Calculations on gaseous Fe(Me-amd)2 (Me-amd: N,N'-dimethylacetamidinato) with r2SCAN-D4//PBE0-D3(BJ) (remark: a ground state's spin is unsure) yield a relative energy of the triplet spin state with respect to the quintet of 1.5 kJ mol⁻¹ and an energy of the broken-symmetry singlet relative to the quintet of 36.0 kJ/mol.